First-principles data

## stannite Cu2ZnSiTe4 (space group I-42m), temperature: 300
HSE06 hybrid DFT results
κ_L along c at 300 K (HSE06, phonon BTE): 6.10 W/m-K

## SrPbO2 (space group P21/m), temperature: 300
HSE06+D3 results
κ_L along c at 300 K (HSE06, phonon BTE): 1.65 W/m-K

## SrTi2O5 (space group Pmmn), temperature: 300
HSE06 hybrid DFT results
κ_L along c at 300 K (HSE06, phonon BTE): 4.03 W/m-K

## LaI2Br (space group Cmcm), temperature: 300
HSE06+D3 results
κ_L along c at 300 K (HSE06, phonon BTE): 2.75 W/m-K

## powellite (CaMoO4), temperature: 300
HSE06 hybrid DFT results
κ_L along c at 300 K (HSE06, phonon BTE): 2.67 W/m-K
experimental value: thermal conductivity = 3.8 W/(m K) (tetragonal, along c, 300 K)

## ZrSi2O6 (space group C2/c), temperature: 300
HSE06 hybrid DFT results
κ_L along c at 300 K (HSE06, phonon BTE): 12.91 W/m-K

## β-GaO(OH), temperature: 300
HSE06 hybrid DFT results
κ_L along c at 300 K (HSE06, phonon BTE): 8.67 W/m-K

## X2-Sc2SiO5, temperature: 300
HSE06 hybrid DFT results
κ_L along c at 300 K (HSE06, phonon BTE): 3.08 W/m-K
experimental value: thermal conductivity = 7.5 W/(m K) (monoclinic C2/c, single crystal, 303 K, undoped)